Crystal & Space group & Theory & Result \\
\hline
Sn3Sb2Se6 & #147 & r2SCAN+rVV10 & EFG tensor eigenvalue Vzz for Sb -18.2 ×10²¹ V/m²; η of the EFG at Sb 0.00; magnitude of e²qQ/h at the Sb site 238 MHz; highest nuclear quadrupole resonance frequency of antimony 71.5 MHz; EFG tensor eigenvalue Vzz for Se -20.3 ×10²¹ V/m²; η of the EFG at Se 1 \\
YMgCo2Ge2 & P-3m1 & DFT-r2SCAN & EFG tensor eigenvalue Vzz for Co 4.83 ×10²¹ V/m²; η of the EFG at Co 0.00; magnitude of e²qQ/h at the Co site 49.1 MHz; highest nuclear quadrupole resonance frequency of cobalt 10.5 MHz; EFG tensor eigenvalue Vzz for Ge 2.57 ×10²¹ V/m²; η of the EFG at Ge 0.00 \\
Ti3Rh4In & #51 & DFT-r2SCAN & EFG tensor eigenvalue Vzz for In -1.72 ×10²¹ V/m²; η of the EFG at In 0.57; magnitude of e²qQ/h at the In site 32.2 MHz; highest nuclear quadrupole resonance frequency of indium 5.21 MHz \\
K8O3Br2 & #12 & r2SCAN+rVV10 & EFG tensor eigenvalue Vzz for Br -1.19 ×10²¹ V/m²; η of the EFG at Br 0.83; magnitude of e²qQ/h at the Br site 8.86 MHz; highest nuclear quadrupole resonance frequency of bromine 4.91 MHz \\
SrZn4 & #139 & DFT-r2SCAN & EFG tensor eigenvalue Vzz for Sr 1.17 ×10²¹ V/m²; η of the EFG at Sr 0.00; magnitude of e²qQ/h at the Sr site 8.66 MHz; highest nuclear quadrupole resonance frequency of strontium 1.44 MHz \\
Zr5Ti4Ir4 & I4/m & DFT-r2SCAN & EFG tensor eigenvalue Vzz for Ti 5.36 ×10²¹ V/m²; η of the EFG at Ti 0.04; magnitude of e²qQ/h at the Ti site 32.0 MHz; highest nuclear quadrupole resonance frequency of titanium 6.86 MHz \\
NiW3(PO4)6 & #1 & r2SCAN+U & EFG tensor eigenvalue Vzz for Ni 0.28 ×10²¹ V/m²; η of the EFG at Ni 0.94; magnitude of e²qQ/h at the Ni site 1.10 MHz; highest nuclear quadrupole resonance frequency of nickel 0.623 MHz \\
GdCrIrO6 & #163 & r2SCAN+U & EFG tensor eigenvalue Vzz for Gd -5.28 ×10²¹ V/m²; η of the EFG at Gd 0.00; magnitude of e²qQ/h at the Gd site 162 MHz; highest nuclear quadrupole resonance frequency of gadolinium 81.0 MHz; EFG tensor eigenvalue Vzz for Cr 0.47 ×10²¹ V/m²; η of the EFG at Cr 0.00 \\